Crystal  Case  Functional  Remark  Result
Si4O5N2 with an amorphous structure  one CO molecule  transition-state theory on rev-vdW-DF2 on r²SCAN+rVV10 geometries  not checked against measurements; a learned potential made the glass; for the intact gas, which may also react with the glass; uncertain by an order of magnitude or more; a real film may be far more permeable  log10 of the permeability in mol/(m s Pa) (dilute gas, 25 °C, median over 5 cells) -43.5; log10 of the permeability in mol/(m s Pa) (dilute gas, 200 °C, median over 5 cells) -33.2; log10 of the permeability in mol/(m s Pa) (dilute gas, 400 °C, median over 5 cells) -27.9; log10 of the permeability in mol/(m s Pa) (dilute gas, 900 °C, median over 5 cells) -22.4
Si28B6P4O75 model of BPSG with three B and two P for every 14 Si  one Ne atom, bottleneck in one cell, ring of 7 Si + 1 B + 3 P + 11 O, center 2.42 Å from the closest atom of the pristine glass, closest contact d(Ne–O) = 2.53 Å  transition-state theory on r²SCAN+rVV10  not checked against measurements; the glass is a bond-switching model; uncertain by an order of magnitude or more; a real film may be far more permeable  log10 of the permeability in mol/(m s Pa) (that cell's, dilute gas, 25 °C) -15.7; log10 of the permeability in mol/(m s Pa) (that cell's, dilute gas, 200 °C) -14.8; log10 of the permeability in mol/(m s Pa) (that cell's, dilute gas, 400 °C) -14.4; log10 of the permeability in mol/(m s Pa) (that cell's, dilute gas, 900 °C) -13.8
low-density amorphous SiO2  one HF molecule  transition-state theory on PBE0-D3(BJ) on r²SCAN+rVV10 geometries  not checked against measurements; the glass is a bond-switching model; may hold only below about 10^4 Pa; uncertain by an order of magnitude or more; a real film may be far more permeable; in some cells one of the path's saddles is unconfirmed, so the barrier may be too low, or a lower path may be missing  log10 of the permeability in mol/(m s Pa) (dilute gas, 25 °C, median over 5 cells) -11.8
low-k organosilicate glass (SiCOH) with a 2:3 CH3:Si ratio (Si27C18O45H54 supercell)  one Ar atom  transition-state theory on r²SCAN on r²SCAN+rVV10 geometries  not checked against measurements; the glass is a bond-switching model; uncertain by an order of magnitude or more; a real film may be far more permeable; in some cells what the saddle joins is unconfirmed, or the top is approximate, as no saddle converged  log10 of the permeability in mol/(m s Pa) (dilute gas, 25 °C, median over 5 cells) -19.5; log10 of the permeability in mol/(m s Pa) (dilute gas, 200 °C, median over 5 cells) -17.3; log10 of the permeability in mol/(m s Pa) (dilute gas, 400 °C, median over 5 cells) -16.2
H-free amorphous silicon oxycarbide with 9 at.% C (Si42C10O64 model)  one H2O molecule, in the ring of 7 Si and 7 O forming one cell's limiting constriction, whose centre lies 2.28 Å from the nearest atom of the undistorted network, shortest contact 1.88 Å for H···O  transition-state theory on r²SCAN+rVV10  not checked against measurements; the glass is a bond-switching model; for the intact gas, which may also react with the glass; uncertain by an order of magnitude or more; a real film may be far more permeable  log10 of the permeability in mol/(m s Pa) (that cell's, dilute gas, 200 °C) -17.4; log10 of the permeability in mol/(m s Pa) (that cell's, dilute gas, 400 °C) -16.8; log10 of the permeability in mol/(m s Pa) (that cell's, dilute gas, 900 °C) -16.0
OSG (SiCOH) with a Si-CH2-Si to Si-O-Si ratio of 1:3 (Si32C16O48H32 cell)  one H2O molecule  transition-state theory on r²SCAN+rVV10  not checked against measurements; the glass is a bond-switching model; may hold only below about 10^4 Pa; uncertain by an order of magnitude or more; a real film may be far more permeable  log10 of the permeability in mol/(m s Pa) (dilute gas, 25 °C, median over 5 cells) -16.1
a-SiCN:H (21 at.% H, Si46N32C26H28)  one NO molecule  transition-state theory on rev-vdW-DF2 on r²SCAN+rVV10 geometries  not checked against measurements; the glass is a bond-switching model; the search can miss sites where the gas takes an electron or reacts; for the intact gas, which may also react with the glass; may be too low, as a cell with no path isn't counted; uncertain by an order of magnitude or more; a real film may be far more permeable; in some cells the gas reacts beyond the saddle  log10 of the permeability in mol/(m s Pa) (dilute gas, 25 °C, median over 3 cells) -32.3; log10 of the permeability in mol/(m s Pa) (dilute gas, 200 °C, median over 3 cells) -26.2; log10 of the permeability in mol/(m s Pa) (dilute gas, 400 °C, median over 3 cells) -23.0
7 at.% F-doped silica glass (SiOF) modeled as Si36F8O68  one HF molecule  transition-state theory on r²SCAN on r²SCAN+rVV10 geometries  not checked against measurements; the glass is a bond-switching model; uncertain by an order of magnitude or more; a real film may be far more permeable; in some cells the gas only turns or shifts at the saddle  log10 of the permeability in mol/(m s Pa) (dilute gas, 200 °C, median over 5 cells) -15.6; log10 of the permeability in mol/(m s Pa) (dilute gas, 400 °C, median over 5 cells) -15.4; log10 of the permeability in mol/(m s Pa) (dilute gas, 900 °C, median over 5 cells) -15.0
Si40O70 model of amorphous SiOₓ with x = 1.75  one H2 molecule  transition-state theory on r²SCAN on r²SCAN+rVV10 geometries  not checked against measurements; the glass is a bond-switching model; uncertain by an order of magnitude or more; a real film may be far more permeable  log10 of the permeability in mol/(m s Pa) (dilute gas, 25 °C, median over 5 cells) -22.5; log10 of the permeability in mol/(m s Pa) (dilute gas, 200 °C, median over 5 cells) -19.0; log10 of the permeability in mol/(m s Pa) (dilute gas, 400 °C, median over 5 cells) -17.1; log10 of the permeability in mol/(m s Pa) (dilute gas, 900 °C, median over 5 cells) -15.2
Al2O3 with an amorphous structure  one H2O molecule  transition-state theory on r²SCAN+rVV10  not checked against measurements; a learned potential made the glass; may hold only below about 10^-6 Pa; for the intact gas, which may also react with the glass; may be too low, as a cell with no path isn't counted; uncertain by an order of magnitude or more; a real film may be far more permeable; in some cells the gas reacts beyond the saddle, or a lower path may be missing  log10 of the permeability in mol/(m s Pa) (dilute gas, 25 °C, median from one cell) -51.8
organosilicate glass (SiCOH) with one methyl group to three Si (modelled as Si30C10O55H30)  one NH3 molecule  transition-state theory on r²SCAN+rVV10  not checked against measurements; the glass is a bond-switching model; uncertain by an order of magnitude or more; a real film may be far more permeable; in some cells what the saddle joins is unconfirmed, or a lower path may be missing, or the top is approximate, as no saddle converged  log10 of the permeability in mol/(m s Pa) (dilute gas, 200 °C, median over 5 cells) -17.9; log10 of the permeability in mol/(m s Pa) (dilute gas, 400 °C, median over 5 cells) -16.9
a-C:H (36 at.% H, C96H54)  one CO molecule, at the bottleneck of one cell, 21-membered C ring, centered 1.32 Å from the nearest atom of the unperturbed glass, shortest contact O–H 2.03 Å  transition-state theory on r²SCAN+rVV10  not checked against measurements; the glass is a bond-switching model; for the intact gas, which may also react with the glass; uncertain by an order of magnitude or more; a real film may be far more permeable  log10 of the permeability in mol/(m s Pa) (that cell's, dilute gas, 25 °C) -36.1; log10 of the permeability in mol/(m s Pa) (that cell's, dilute gas, 200 °C) -28.5; log10 of the permeability in mol/(m s Pa) (that cell's, dilute gas, 400 °C) -24.6
a-SiCN:H (39 at.% H, Si36N22C28H54)  one NH3 molecule, at one supercell's bottleneck, with a closest H–H contact of 1.65 Å and its centre 1.88 Å from the nearest atom of the empty host  transition-state theory on r²SCAN+rVV10  not checked against measurements; the glass is a bond-switching model; may hold only below about 10^4 Pa; a lower path may be missing; uncertain by an order of magnitude or more; a real film may be far more permeable  log10 of the permeability in mol/(m s Pa) (that cell's, dilute gas, 25 °C) -18.5
amorphous phosphosilicate with a 1:8 phosphorus-to-silicon atom ratio (represented by Si32P4O74)  one Ar atom, single-cell bottleneck in a ring containing 9 silicon, 1 phosphorus and 10 oxygen atoms, center-to-nearest-atom distance 2.23 Å in the pristine glass, closest approach 2.70 Å between Ar and O  transition-state theory on r²SCAN+rVV10  not checked against measurements; the glass is a bond-switching model; uncertain by an order of magnitude or more; a real film may be far more permeable  log10 of the permeability in mol/(m s Pa) (that cell's, dilute gas, 25 °C) -31.9; log10 of the permeability in mol/(m s Pa) (that cell's, dilute gas, 200 °C) -25.3; log10 of the permeability in mol/(m s Pa) (that cell's, dilute gas, 400 °C) -22.0; log10 of the permeability in mol/(m s Pa) (that cell's, dilute gas, 900 °C) -18.5
Si40O40N18C10H14 model of amorphous SiOCN with 11 at.% hydrogen  one NO molecule, at one cell's bottleneck, in a ring of 8 Si, 1 C, 2 N and 5 O atoms, centred 2.2 Å from the nearest atom of the undisturbed glass, closest contact O to H 2.24 Å  transition-state theory on r²SCAN+rVV10  not checked against measurements; the glass is a bond-switching model; the search can miss sites where the gas takes an electron or reacts; the top is approximate, as no saddle converged; uncertain by an order of magnitude or more; a real film may be far more permeable  log10 of the permeability in mol/(m s Pa) (that cell's, dilute gas, 200 °C) -16.2; log10 of the permeability in mol/(m s Pa) (that cell's, dilute gas, 400 °C) -15.8
non-crystalline SiC hydrogenated to 42 at.% H (cell formula Si40C44H60)  one Ar atom  transition-state theory on PBE0-D3(BJ) on r²SCAN+rVV10 geometries  not checked against measurements; the glass is a bond-switching model; uncertain by an order of magnitude or more; a real film may be far more permeable; in some cells the top is approximate, as no saddle converged  log10 of the permeability in mol/(m s Pa) (dilute gas, 25 °C, median over 5 cells) -50.3; log10 of the permeability in mol/(m s Pa) (dilute gas, 200 °C, median over 5 cells) -36.9; log10 of the permeability in mol/(m s Pa) (dilute gas, 400 °C, median over 5 cells) -30.2